{"compound": "Nb2PdS5", "space_group": "C2/m, No. 12", "method": "HSE06+SOC", "undoped carriers of each sign (300 K) [per cm³]": 3.6e+20, "undoped carriers of each sign (600 K) [per cm³]": 4.2e+20, "undoped carriers of each sign (900 K) [per cm³]": 5.2e+20}